When K₃PaSe₄ (space group Cmcm, No. 63) is calculated with r2SCAN+rVV10, the energy of formation is -1.48 eV/atom.

We ran HSE06 on monoclinic Ba₂MgSi₂O₇ and found that its energy of formation is -3.08 eV/atom.

When TlRhSnBr6 (space group P3) is calculated with vdW-DF-cx, the energy of formation is -0.61 eV/atom.

When NiGeSe (space group P213) is calculated with r²SCAN, the energy of formation is -0.29 eV/atom.

When ZrCu₂P₂ (space group P3̄m1, No. 164) is calculated with r2SCAN+rVV10, the energy of formation is -0.78 eV/atom.

When Cd₄BeSe₅ (space group I4̄, No. 82) is calculated with r2SCAN+rVV10, the energy of formation is -0.76 eV/atom.

We ran r2SCAN+rVV10 on ThTiCl₈ (space group C2, No. 5) and found that its energy of formation is -2.16 eV/atom.

When Eu₂HfZrO₆ (space group Fm3̄m, No. 225) is calculated with GGA-PBE, the energy of formation is -3.20 eV/atom.